DFT results

* amorphous Si3N4 with 4.3 NH2 and 4.3 NH per nm², reaction [C2H3O2]* + Ru(dmpd)2 → dmpd* + [C2H3O2]Ru(dmpd) (Ru(dmpd)2 = bis(2,4-dimethylpentadienyl)ruthenium) at a full inhibitor layer of acetic acid (bound by AcOH + NH2* → C2H3O2* + NH3; 4.3 per nm²), less one molecule per cell,, 1.16 nm² cell: r2SCAN+rVV10 (remark: not checked against measurements; from a constrained structure, not a true saddle; its edge-sharing tetrahedra may be unusually reactive; one patch of a glass that a learned potential made; the slab has a lower form) transition-state energy relative to the separated reactants 3.69 eV, activation barrier from the adsorbed state 4.58 eV
* H⁻ production by DEA to gas-phase IrH2Cl with IrHCl as the neutral fragment: ωB97M-V//ωB97X-D3(BJ) (remark: not checked against measurements) thermochemical threshold at 0 K 2.27 eV
* amorphous InGaZnO4 of low density (4.75 g/cm³), Ga atom (bonded to 4 O; 3.60 Å from the defect) at interstitial H (charge -1; as H on metal; nearest metals Ga at 1.6 Å, In at 2.3 Å, Zn at 2.7 Å, Ga at 3.0 Å and Ga at 3.0 Å): HSE06 on r2SCAN geometries (remark: such values missed their lab check; a learned potential made the glass; usually not the lowest form at this charge; includes a lasting rearrangement of the glass; the sign means little, as η is near 1) ⁷¹Ga quadrupolar coupling constant C_Q 15.2 MHz
* amorphous In-Ga-Zn oxide (In:Ga:Zn = 2:1:1), In atom (bonded to 7 O; to 6 O without the defect; 2.71 Å from the defect) at interstitial H (charge -1; as a hydroxyl; nearest metals Ga at 2.4 Å, In at 2.7 Å, In at 2.7 Å, In at 2.8 Å and In at 2.8 Å): r2SCAN meta-GGA (remark: not checked against measurements; a learned potential made the glass; metals trap two of the electrons, and in HSE06 such forms are almost never as stable as charge +1; without the cell's charged background, about 0.2 eV higher per unit of positive charge; with the core hole its sign may differ) In 1s XPS binding energy shift (initial-state approximation) referenced to the mean of all In sites in the defect-free film -0.05 eV, initial-state In 1s core-level binding energy shift relative to the same atom in the defect-free structure -0.15 eV
* gas-phase dissociative ionization e⁻ + Ru(dmpd) → Ru⁺ + dmpd + 2 e⁻, dmpd: 2,4-dimethylpentadienyl: B2GP-PLYP-D3(BJ)//ωB97X-D3(BJ) (remark: not checked against measurements; an atom's spin-orbit lowering may be too small; spin-contaminated) thermochemical threshold at 0 K 10.51 eV
* Al(acac)Cl* → AlCl* + acac* on the Al/Ir-terminated IrAl(110) surface, acac: acetylacetonate: optB88-vdW//rev-vdW-DF2 (remark: the same calculation in rev-vdW-DF2 missed its lab check; DFT didn't follow the whole path) activation energy from the adsorbed reactant 1.46 eV
* (122) twin grain boundary in monoclinic HfO2: HSE06 hybrid DFT (remark: from thin grains and few k-points, so it can be tenths of an eV off) theoretical band gap 5.66 eV, highest occupied eigenvalue relative to the bulk VBM 0.05 eV, lowest empty level relative to the bulk CBM 0.03 eV
* In-Ga-Zn oxide (amorphous, 4:2:3 metal atomic ratio), O atom (bonded to 1 In, 1 Ga and 1 Zn; 3.19 Å from the defect) at an O vacancy holding one H (charge -1; as H on metal; the missing O was bonded to 3 In; nearest metals In at 1.7 Å, In at 2.1 Å, In at 2.3 Å, Ga at 3.0 Å and Zn at 3.1 Å): r2SCAN meta-GGA (remark: such values missed their lab check; a learned potential made the glass; it may ionize in a larger cell; metals trap two of the electrons, and in HSE06 such forms are almost never as stable as charge +1; the sign means little, as η is near 1) ¹⁷O NMR quadrupolar coupling parameter C_Q 4.62 MHz, η (EFG) 1
* β-Ga2O3:Sn (C2/m) with [Sn] = 3.2×10²¹ cm⁻³ (8.33% of the Ga sites), neutral dopants periodically arranged on Cs sites with 6-fold oxygen coordination, undoped lattice constants from r2SCAN, SOC omitted: TASK on r2SCAN geometries (remark: not checked against measurements) root-mean-square matrix element for electron scattering by dopants, multiplied by the cell volume, at wavevector transfer 0.87 Å⁻¹ and 1.74 eV from the band edge 78 eV Å³
* HfZrO4 (P21), C on Zr's site, an ordered alloy: HSE06 hybrid DFT (remark: a charge may not be stable; the host's gap may be too narrow) (−2/−3) CTL above the VBM 5.06 eV, (−2/−3) CTL below the CBM 0.69 eV
* cleavage of the Si-N bond in Si(NH2)3-NH2 (Si3N4 cluster model) by aqueous HF in the presence of HCl, reactants plus 3 explicit H2O, preformed etchant complex conc. 1 M, associative mechanism: ωB97M-V/C-PCM//B3LYP-D4 (remark: this method missed its lab check; ωB97M-V's Si-N barriers are far below those from measured etch rates) maximum Gibbs energy rise from the reactants or any minimum to a later transition state at 25 °C 39.8 kJ mol⁻¹, decadic logarithm of the Eyring–Polanyi rate per bond in s⁻¹ at 25 °C with the pre-formed etchant complex at 1 mol dm⁻³ 5.8
* otherwise H-covered Si(110), reaction SnH3* → SnH* + H2(g) (elimination from an adsorbed fragment; the group's H leaves with one of its own H atoms) at two bonded surface atoms (Ge-SnH3 and Ge-H), 1.25 nm² cell: rev-vdW-DF2//r2SCAN+rVV10 (remark: not checked against measurements; a higher saddle may lie on the way; the surface rearranged as it relaxed) forward reaction barrier, Ea,fwd 1.19 eV, reverse barrier from the adsorbed products 0.93 eV